Hf4GaC2Se (P-6m2) by DFT-r2SCAN => cell length a 3.356 angstrom, c lattice constant 13.16 angstrom
FeTi2O5 (P-1) by DFT-r2SCAN => cell length a 5.101 angstrom, lattice parameter b 5.639 angstrom, c lattice constant 7.087 angstrom
SiS2 (P21/c), Ge substituting for Si, 1 in 12 by r2SCAN+D3(BJ) => cell length a 6.192 angstrom, lattice parameter b 7.825 angstrom, c lattice constant 5.853 angstrom, average distance from the dopant site to its 4 nearest neighbors 2.221 angstrom, atomic volume change ΔΩ/Ω0 0.558 %
BaRh6Si4 (P-6m2), Sn substituting for Si (9-fold site), x_Sn = 8.33% by DFT-r2SCAN => cell length a 7.157 angstrom, c lattice constant 3.831 angstrom, average distance from the dopant site to its 9 nearest neighbors 2.611 angstrom, atomic volume change ΔΩ/Ω0 2.327 %
Ni2Ge (P63/mmc), Pd substituting for Ge, 1 of 12 replaced by DFT-PBEsol => cell length a 3.987 angstrom, c lattice constant 5.005 angstrom, average distance from the dopant site to its 11 nearest neighbors 2.568 angstrom, atomic volume change ΔΩ/Ω0 0.566 %
Ta2VO6 (P42/mnm), Hf substituting for V, 1 in 4 by DFT-r2SCAN (remark: not the ground state) => cell length a 4.779 angstrom, c lattice constant 9.163 angstrom, average distance from the dopant site to its 6 nearest neighbors 2.084 angstrom, atomic volume change ΔΩ/Ω0 0.893 %
Ca2Ir3O8 (R-3m) by DFT-r2SCAN => cell length a 6.286 angstrom, c lattice constant 15.01 angstrom
PdSn5 (Fmmm) by DFT-PBEsol => cell length a 9.358 angstrom, lattice parameter b 9.401 angstrom, c lattice constant 13.47 angstrom